Simulation summary

Q: What does DFT-r2SCAN give for Ti2P in P-62m, #189 (r2SCAN-relaxed structure)?
A: The ρλ along the a axis at constant λ is 19.7 ×10⁻¹⁶ Ω m², the resistivity–mean free path product for transport along c, constant-λ approximation is 22.4 ×10⁻¹⁶ Ω m² and the constant-mean-free-path ρλ (harmonic mean over the three principal axes) is 20.5 ×10⁻¹⁶ Ω m².